When the (110) Ta₂Nb₂Ru surface (No. 139) (6.8 Å film) is calculated with HSE, the work function is 4.5 eV.
We ran GGA-PBEsol on a (010) thin film of CoPt₃Ni₃ (about 7 Å thick (on the ordered crystal's own axes), with Ru for the outermost Pt) and found that its work function is 5.1 eV.